BiAlS3 (space group R3c); PBEsol; formation energy -0.7 eV per atom
Hf<sub>3</sub>TiO<sub>8</sub> (space group P4/mmm, No. 123); r2SCAN; formation energy -3.5 eV per atom
GeSi3 (space group Cm); PBEsol; formation energy 0.0 eV per atom
In<sub>2</sub>Ga<sub>2</sub>P<sub>3</sub>As (space group Pm, No. 6); PBEsol; formation energy -0.3 eV per atom
SnSi<sub>5</sub>Ge<sub>6</sub> (space group P3m1, No. 156); PET-MAD-S 1.6 (machine-learned potential); formation energy 0.0 eV per atom
Cs<sub>4</sub>Si<sub>3</sub>S<sub>3</sub> (space group Fmm2, No. 42); SCAN (remark: doubtful: it includes the strain energy of another functional's geometry); formation energy -0.6 eV per atom
15R-ZnS (space group R3m, No. 160); PBE (remark: doubtful: it includes the strain energy of another functional's geometry); formation energy -0.8 eV per atom [experiment: ZnS (phase not stated): formation enthalpy -48.5 kcal/mol, or -1.05 eV/atom (298 K)]
cubic GeTe; PET-OMat-S (machine-learned potential) (remark: doubtful: it includes the strain energy of another functional's geometry); formation energy -0.1 eV per atom [experiment: GeTe (R3m): formation enthalpy -33.5 kJ/mol]
Pb2TiSnO6 (space group P4/mmm); SCAN (remark: doubtful: it includes the strain energy of another functional's geometry); formation energy -2.0 eV per atom
NbS<sub>2</sub>, 2D sheet; PBEsol; formation energy -1.1 eV per atom
Mn2HfSnO6 (space group R3); PBE; formation energy -2.1 eV per atom
HfSSe, 2D sheet; vdW-DF-C09 (remark: doubtful: it includes the strain energy of another functional's geometry); formation energy -1.5 eV per atom
Ti<sub>3</sub>NbO<sub>8</sub> (space group Immm, No. 71); PBEsol; formation energy -3.0 eV per atom
GeAs2S2Te2 (space group R3m); LDA; formation energy 0.0 eV per atom
Sc<sub>4</sub>Os<sub>2</sub>InAl (space group Pmmm, No. 47); PW91; formation energy -0.5 eV per atom
In<sub>2</sub>BAsSb<sub>2</sub> (space group Pm, No. 6); PBEsol+D3(BJ) (remark: doubtful: it includes the strain energy of another functional's geometry); formation energy 0.3 eV per atom
Ca<sub>6</sub>SnGeO<sub>2</sub> (space group P4/mmm, No. 123); r2SCAN (remark: doubtful: it includes the strain energy of another functional's geometry); formation energy -1.8 eV per atom
InN (space group F-43m); PET-OMat-S (machine-learned potential); formation energy 0.0 eV per atom [experiment: InN (P63mc): formation enthalpy -4.8 kcal/mol, or -0.104 eV/atom (298 K)]
Ti<sub>2</sub>SSe<sub>3</sub> (space group P3m1, No. 156); PBE+D3(BJ); formation energy -1.2 eV per atom
VN (space group P63/mmc); MACE-MPA-0 (machine-learned potential); formation energy -1.0 eV per atom [experiment: VN (face centred cubic, Fm-3m): formation enthalpy -218 kJ/mol]
TaTiCrC (space group P-3m1, No. 164); PET-OMat-S (machine-learned potential); formation energy -0.2 eV per atom
Ca<sub>2</sub>ZrMnBi<sub>4</sub> (space group P-4m2, No. 115); PET-OMat-S (machine-learned potential); formation energy -0.4 eV per atom
antiperovskite Cr<sub>3</sub>PtN, FM; rSCAN (remark: doubtful: it includes the strain energy of another functional's geometry); formation energy -0.3 eV per atom
Ga2AlN2Sb (space group P3m1); WC (remark: doubtful: it includes the strain energy of another functional's geometry); formation energy -0.6 eV per atom